DFT results

According to SCAN+rVV10, Mg2CdZnTe4 (Pmm2) has a computed bandgap of 1.8 eV. According to r²SCAN, the Cu-Pt-Au compound Cu7PtAu (No. 44) ((100) in-plane biaxial strain of +1.6%) has an electronic density of states near the Fermi level (within about 0.2 eV) of 0.317 states/eV per atom, an E_strained − E_unstrained of 4.255 meV per atom and a direction-averaged in-plane stress σip (positive for tension) of 3.677 GPa. According to PBEsol, scheelite-type CaMoO4 (No. 88) ((001) in-plane biaxial strain of -2%) has an E_strained − E_unstrained of 6.320 meV per atom and a direction-averaged in-plane stress σip (positive for tension) of -3.876 GPa. At the WC level, TaCo4Ga3 (I4/mmm) shows a magnetization M of 0.3 Bohr magnetons per atom.